Simulation summary

| compound | case | functional | remark | log10 of an upper bound on the rate constant in s⁻¹ (300 °C, in 100 Pa of N2) |
|---|---|---|---|---|
| gas-phase reaction Al(C2H5)3 → Al(C2H5)2(CH2) + CH3 | - | a collision-limit estimate on r2SCAN-D4//PBE0-D3(BJ) with Lindemann falloff | not checked against measurements | -9.1 |
| gas-phase reaction H2 → 2 H | - | a collision-limit estimate on ωB97M(2)//PBE0-D3(BJ) with Lindemann falloff | not checked against measurements | -31.6 |
| gas-phase reaction SiI2(CH3)2 → SiI(CH3)2 + I | - | a collision-limit estimate on CCSD(T)//PBE0-D3(BJ) with Lindemann falloff | not checked against measurements | -11.7 |
| gas-phase reaction Ni(CH2CHCH2)2 → Ni + CH2CHCH2CH2CHCH2 | - | transition-state theory on r2SCAN-D4//PBE0-D3(BJ) with Lindemann falloff | the same calculation in ωB97M-V missed its lab check on main-group rates; the saddle lies below the separated products; a ground state's spin is unsure; the products need a change of spin | -14.2 |
| gas-phase reaction CHCCHCCHCHO → CHCCHCCH + HCO | - | a collision-limit estimate on ωB97M-V//PBE0-D3(BJ) with Lindemann falloff | not checked against measurements | -7.8 |
| gas-phase reaction Al(hfac)I2 → Al(hfac)I + I | hfac: hexafluoroacetylacetonate | a collision-limit estimate on PBE0-D3(BJ) with Lindemann falloff | not checked against measurements | -8.5 |
| gas-phase reaction cyclo[C(CH2CH3)CH2CH2CH2CH2CH] → cyclo[C(CH2)CH2CH2CH2CH2CH] + CH3 | - | a collision-limit estimate on PBE0-D3(BJ) with Lindemann falloff | not checked against measurements | -8.7 |
| gas-phase reaction Al(acac)Cl2 → Al(CH3)Cl2 + CH3C(O)CHCO | acac: acetylacetonate | transition-state theory on r2SCAN-D4//PBE0-D3(BJ) with Lindemann falloff | the same calculation in ωB97M-V missed its lab check on main-group rates; the saddle lies below the separated products; a bond opens before this saddle, over an unknown barrier | -11.7 |